Simulation summary

According to r²SCAN+rVV10, fluorinated bixbyite In2O3(111), 3.4 bridging F nm⁻², after 0.6 O nm⁻² were each replaced by 2 F (surface unit cell of 1.78 nm²) (remark: from a provisional projection) has a F-In ICOHP (avg.), added F attached to 3 In of -2.06 eV and a mean F-In bond order (ICOBI) for added F bonded to 3 In of 0.22.
According to harmonic transition-state theory on RPBE//rev-vdW-DF2, the reaction Rh(cyclo[CCH2CH2CHCHCH2CH2CH])(Cp)* → Rh(Cp)* + cyclo[CCH2CH2CHCHCH2CH2CH]* on Rh(211) (remark: the barrier may be far too high, as the path may not begin at the reactant's lowest pose; only an estimate, as no saddle converged) has a log10 of the forward rate constant in s⁻¹ at 200 °C of -0.2, a log10 of the forward rate constant in s⁻¹ at 300 °C of 2.1, a log10 of the forward rate constant in s⁻¹ at 400 °C of 3.7 and a base-10 logarithm of the per-site reverse rate constant in s⁻¹ at 300 °C and unit coverages of -1.7.
At the ωB97X-D3(BJ) level, gaseous V(SH)4⁺ (singlet, cation of: tetrakis(sulfanyl)vanadium) shows a charge on the V atom from Hirshfeld population analysis (HPA) of 0.29 e, a least positive Hirshfeld charge on one sulfanyl ligand of 0.14 e and a most positive Hirshfeld charge on one sulfanyl ligand of 0.21 e.
At the DFT-r2SCAN level, an O atom (bonded to 1 In, 1 Ga and 2 Zn; 3.70 Å from the defect) at an O vacancy holding one H (charge -1; as H on metal; the missing O was bonded to 1 In, 1 Ga and 1 Zn; nearest metals Ga at 1.4 Å, In at 1.7 Å, Zn at 2.2 Å, Zn at 3.3 Å and In at 3.5 Å) in amorphous InGaZnO4 (remark: not checked against measurements; a learned potential made the glass; metals trap two of the electrons, and in HSE06 such forms are almost never as stable as charge +1; without the cell's charged background, about 0.2 eV higher per unit of positive charge; with the core hole its sign may differ) shows an initial-state O 1s core-level shift (CLS) from the mean O binding energy in the defect-free film of 0.40 eV and an initial-state ΔBE(O 1s) vs. the same atom without the defect of -0.19 eV.
At the r²SCAN+rVV10 level, regular Si–Si bond near the Si(001)/SiO2 interface (0.2 Å into the amorphous SiO2 from interface 2, total charge 0, reaction: Si-Si + NH3 → Si-NH2 + H-Si) (remark: one path at one site in one model; the bonds that change differ from those named; not checked against measurements) shows an IS energy referenced to the separated reactants, neutral site and gas-phase NH3 of -0.43 eV, an apparent activation energy relative to the separated neutral site and gas-phase NH3 of 2.48 eV and an energy of the final state with respect to the neutral site plus free NH3 of 1.68 eV.
According to r²SCAN+rVV10, a Pbcn HfO2 (101) slab in vacuum (7 cation layers) (pristine surface, indexed using lattice parameters 4.9, 5.7 and 5.2 Å) (remark: not checked against measurements) has an avg. cation Bader charge, cation layer no. 7 from higher-vacuum-level surface of 2.59 e.
According to r²SCAN+rVV10, an inhibitor layer of (dimethylamino)trimethylsilane (bound by SiMe3(NMe2) → SiC3H9* + C2H6N*) on Mo(110), with half a layer of O in threefold hollows (2×1) (1.82 nm² cell, 0.6 molecules per nm²) (remark: sensitive to the site) has an A_vdW/A_surface, with A_vdW the area covered by the molecules' van der Waals spheres of 0.30, a maximum pinhole diameter of 8.6 Å and a mean molecular height above the surface, measured to the topmost atom of 3.8 Å.
At the HSE06 ΔSCF on r²SCAN geometries level, an In atom (neighbours O at 2.10, 2.16, 2.18, 2.25 and 2.61 Å; H at 1.91 Å; nearest metal In at 3.11 Å; 1.91 Å from the defect) at an O vacancy holding one H (charge +1; as H on metal; the missing O was bonded to 3 In; nearest metals In at 2.1 Å, In at 2.3 Å, In at 2.5 Å, In at 3.1 Å and In at 3.2 Å) in amorphous indium zinc oxide with an atomic In:Zn ratio of 5:1 (remark: not checked against measurements; a learned potential made the glass; without the cell's charged background, about 0.2 eV higher per unit of positive charge) shows a ΔBE(In 3d) relative to the In mean in the defect-free film of 0.37 eV.
At the r²SCAN+rVV10//rev-vdW-DF2 level, the elementary step AlF2* + * → AlF* + F* on Al3Ti(110) with Al termination (remark: this method puts whole depositions too far uphill) shows a ΔE of reaction with adsorbates at infinite separation of 0.59 eV.
At the DFT-r2SCAN level, ZrPtGa (space group P-62c) (r2SCAN-relaxed structure) shows a resistivity–mean free path product for transport along a, constant-λ approximation of 85.2 ×10⁻¹⁶ Ω m², a ρ₀λ product along c (constant mean free path approximation) of 18.4 ×10⁻¹⁶ Ω m² and a product of bulk resistivity and electron mean free path ρ0λ (constant λ, conductivity averaged over directions) of 38.5 ×10⁻¹⁶ Ω m².
According to r²SCAN ΔSCF on r²SCAN+rVV10 geometries, a C atom (bonded to 3 H and O) of intact adsorbed MeOH on Ru(0001) with one hcp-bound O atom per four top-layer Ru atoms (2×2 periodicity) (coverage 0.99 × 10¹⁴ cm⁻²) (remark: not checked against measurements) has a core-level C 1s binding-energy shift (relative to C bonded to 3 H and O in gaseous MeOH, after adding the adsorbate-free surface's work function) of -0.95 eV, an initial-state part of the C 1s shift (relative to C bonded to 3 H and O in gaseous MeOH, after adding the adsorbate-free surface's work function) of 1.41 eV and a final-state (screening) part of the C 1s shift (relative to C bonded to 3 H and O in gaseous MeOH, after adding the adsorbate-free surface's work function) of -2.36 eV.
According to transition-state theory on r²SCAN+rVV10, the reaction Si-H + H2S → Si-SH + H2 of one molecule with one Si-H bond in amorphous hydrogenated silicon carbonitride (a-SiCN:H) containing 39 at.% hydrogen (Si36N22C28H54 model) (at one 1.5 Å bond picked for a low product, with the attacked Si bonded to 1 H, 1 N and 2 C, and the leaving H to 1 Si) (remark: not checked against measurements; the glass is a bond-switching model; may be several orders of magnitude too high; no tunnelling or back reaction) has a lg k at 25 °C (rate constant k in s⁻¹, reactant molecule already beside the bond) of -24.3 and a log₁₀ of the pseudo-first-order rate constant per bond in s⁻¹, in equilibrium with gas at 1 bar and 25 °C of -24.3.
According to PBE0-D3(BJ)//ωB97X-D3(BJ), the gas-phase oxidative addition of N2H4 to RhCl(CO)2 to form Rh(NH2)2Cl(CO)2 (remark: the same calculation in ωB97M-V missed its lab check on activation energies; spin-contaminated) has a ΔH‡(298 K) relative to separated reactants on the singlet surface of 57.1 kJ mol⁻¹.
According to LAK on r²SCAN geometries, an O atom (bonded to 4 In; 2.99 Å from the defect) at an O vacancy (charge 0; the missing O was bonded to 3 In and 1 Zn; nearest metals Zn at 1.9 Å, In at 2.0 Å, In at 2.1 Å, In at 2.3 Å and In at 3.7 Å) in amorphous In-Ga-Zn oxide (In:Ga:Zn = 4:1:1) (remark: such values missed their lab check; a learned potential made the glass; it may ionize in a larger cell) has a ¹⁷O quadrupole coupling C_Q (eQV_zz/h) of 1.45 MHz.
At the LC-ωPBE-D3(BJ)/SMD//B3LYP-D4 level, Si–O bond scission in Si(OH)3-OSiH3, a molecular model of SiO2, via acidic hydrolysis with H3O⁺ in water (3 extra explicit H2O, [etchant] = 1 M, associative pathway) (remark: this method missed its lab check; the change with temperature is unreliable; probably too high, as the hydronium must stay beside the bond) shows a log10 of the per-bond transition state theory rate in s⁻¹ at 80 °C in 1 M etchant of -1.7 and a log10 of the per-bond transition state theory rate in s⁻¹ at 160 °C in 1 M etchant of -0.9.
According to r²SCAN+rVV10 with PBEsol's Born charges and ε∞, TiO2:Ge (rutile, 1 Ge_Ti in 8 f.u.) (film with -2% biaxial strain in the (110) plane, C2/m symmetry, ideal rutile frame with a ≤ b, single-domain state at constant strain and 0 K) (remark: this method missed its lab check; for one orientation of the dopants; undoped rutile TiO2 comes out much too soft) has an effective out-of-plane k value over ±1 MV/cm of 75.8, an out-of-plane induced polarization at 1 MV/cm of 6.62 μC cm⁻² and a stored energy density U (E = 1 MV/cm, out of plane) of 3.36 J/cm³.
According to r²SCAN ΔSCF on r²SCAN+rVV10 geometries, a surface Ir atom (bonded to H and 9 Ir; 1.2 Å below the adsorbate-free surface's top heavy atom; one of 2 alike) beside intact adsorbed HfCp(NMe2)3 on Ir(111) with one fcc-bound O atom per four top-layer Ir atoms (2×2 periodicity) (coverage 0.98 × 10¹⁴ cm⁻²) (remark: its lab check passed, but had no case like this) has a binding energy of the Ir 4f7/2 photoemission line (zero at the Fermi level, calibrated using one measured line) of 60.37 eV, an Ir 4f7/2 CLS relative to the substrate component of -0.44 eV, an Ir 4f7/2 initial-state shift vs. the substrate line of -0.53 eV and a core-hole screening contribution to the Ir 4f7/2 BE shift relative to the substrate signal of 0.09 eV.
At the rev-vdW-DF2 level, RhCl(PF3)2 adsorbed on Al/Rh-terminated RhAl(110) (remark: this method missed its lab check; some starts fell apart, so it may be short-lived) shows an adsorption energy E_ads (negative = bound) of -3.07 eV and a reaction energy of formation from solid rhodium and the gases HCl, HF, PH3 and H2 of -5.76 eV.
According to r²SCAN with HSE06 band edges, the point defect Cu_i in indium(III) nitride (remark: a lower state may be missing; this method missed its lab check) has a highest stable charge state of 1 e and a lowest charge state that is stable of 0.00 e.
At the DFT-HSE06 level, hydrogen interstitial (H_i) in amorphous In-Zn oxide with In:Zn = 1:2 (sample #1 (156 atoms), Fermi level at the CBM, relative to ½H2) (remark: a learned potential made the glass; the activation energy is too high, to judge by measurements) shows a ΔEf(min) + ΔEm(long-range) for charge state +1 of 0.10 eV.
At the rev-vdW-DF2 on r²SCAN+rVV10 geometries level, one K atom on free-standing monolayer h-BN with a four-atom hole (one N and its three neighbours) whose 6 rim atoms are replaced by O (remark: the same calculation in r2SCAN+rVV10 missed its lab check) shows a binding energy at the global-minimum site with respect to the free atom, positive if bound of 1.03 eV, a transition-state energy relative to the isolated atom, for passage through the sheet of -0.84 eV, an energy of the most strongly bound site measured from the adatom state on the pristine sheet of -0.81 eV and an energy relative to an adatom on the pristine sheet at the transition state for passing through of -0.63 eV.
At the ωB97X-D3(BJ) level, gaseous BH2⁻ (triplet, anion of: boron dihydride) (remark: a ground state's spin is unsure) shows a zero-point vibrational energy (ZPVE) of 0.372 eV.
According to HSE06 + Boltzmann transport with a constant relaxation time, Ru7B3 (space group P63mc) (r2SCAN structure) (remark: the same calculation in r2SCAN missed its lab check on Hall coefficients for a constant mean free path) has a low-field Hall coefficient R0 for H ∥ a at T = 295 K of 2.42 ×10⁻¹⁰ m³/C, a low-field ordinary RH (295 K, H ∥ c) of 7.68 ×10⁻¹⁰ m³/C and a direction-averaged ordinary low-field Hall coefficient RH at 295 K (negative for electrons) of 4.18 ×10⁻¹⁰ m³/C.
According to DFT-r2SCAN, interstitial N at the coincidence interface of tetragonal MoSi2(110) with Ru(0001) (one impurity atom per 1.24 nm², near-coincidence match of 7:19 surface cells, in-plane rotation 4.2°, misfit accommodated by straining the ruthenium 1.6% and 1.3%) (remark: not checked against measurements; an idealized interface, with no sites tried inside the Ru) has an interstitial segregation energy from bulk MoSi2 at the lowest-energy segregation site (negative if exothermic) of -2.54 eV.
At the r²SCAN+rVV10//rev-vdW-DF2 level, the reaction MoCl* → Mo* + Cl* on Si-terminated tetragonal MoSi2(112) precovered with 7.3 Si per nm² (1.24 nm² surface supercell) (remark: the same calculation in rev-vdW-DF2 missed its lab check on clean surfaces' barriers; the saddle has no imaginary mode on a rigid slab; the surface itself rearranges; the layer rearranges into a higher form than its reference, and a lower one may exist; the search may have missed a lower arrangement of the layer) shows a ΔEa,app (covered − clean), with gas-phase reference states of -1.04 eV.
According to PW6B95-D3(BJ)//ωB97X-D3(BJ), the gas-phase protolysis SnCl4 + HI → SnCl3I + HCl has an enthalpy of reaction at 298 K of -25.3 kJ mol⁻¹.
At the scalar-relativistic CCSD(T) level, an isolated Na⁰–Ar⁰ atom pair (lowest state found, head-on (180° c.m. scattering), c.m. energies) (remark: not checked against measurements) shows a closest-approach distance at 1000 eV of 0.3936 Å and a closest-approach distance at 3000 eV of 0.2386 Å.
At the LDA on r²SCAN+rVV10 geometries level, Zn_Ga at the 180° domain wall parallel to (10-10) in hexagonal wurtzite GaN (inversion domain boundary of zigzag IDB* type, charge state -1, wall area per defect 99 Å²) (remark: not checked against measurements; uncorrected for its images' field, which can attract the wall) shows an energy of attraction between the defect and the domain wall (negative if they repel) of 0.057 eV and an absolute energy difference between the two domains of 0.000 eV.
At the PBEsol ΔSCF on r²SCAN geometries level, the point defect Mo_Sn in rutile stannic oxide (charge +2, atom: Sn with 6 O at 2.02 to 2.18 Å, 3.2 Å from the defect) (remark: such values missed their lab check, which had only other elements) shows a Sn 3d XPS chemical shift relative to the defect-free host of 0.92 eV.
At the optB88-vdW//rev-vdW-DF2 level, the reaction Al(CH3CH(CH2)CH3)2(Me-amd)* → Al(CH3CH(CH2)CH3)2* + Me-amd* on Al/Sc-terminated Al3Sc(111) (Me-amd: N,N'-dimethylacetamidinate) (remark: this method puts whole depositions too far uphill) shows a ΔE of reaction with adsorbates at infinite separation of -0.34 eV.
According to LC-ωPBE-D3(BJ)/SMD//B3LYP-D4, HF2⁻-mediated cleavage of the Si-O bond of Si(OH)3-OH in water (1 further explicit water, etchant at 1 mol/L, associative path) (remark: this method missed its lab check; with so few waters the separated reactants lie too high, so the etchant seems too reactive) has a Gibbs free energy of association of the separated reactants into the reactant complex at 25 °C of 12.4 kJ mol⁻¹, a ΔG‡(TS1) vs. separated reactants (Si–F formation, 25 °C) of 44.0 kJ mol⁻¹, a Gibbs free energy of the intermediate (adduct) relative to the separated reactants at 25 °C of 29.0 kJ mol⁻¹, a ΔG‡ of the second TS (Si–O scission with H transfer, 25 °C) measured from the separated reactants of 33.6 kJ mol⁻¹ and a Gibbs free energy change from the separated reactants to the product complex at 25 °C of 6.5 kJ mol⁻¹.
According to DFT-HSE06, one added water molecule (whole or as two hydroxyls) in amorphous In-Ga-Zn oxide (In:Ga:Zn = 5:1:3) (at a site beside a void where it rests at charge 0 as two hydroxyls, with O bonded to In at 2.15 Å, In at 2.31 Å, and O bonded to Zn at 2.25 Å, In at 2.35 Å, In at 2.42 Å) (remark: a learned potential made the glass; not checked against measurements, and a related check on crystals missed; one site in one model; includes a lasting rearrangement of the glass) has an energy of two hydroxyls relative to the intact molecule of -1.20 eV.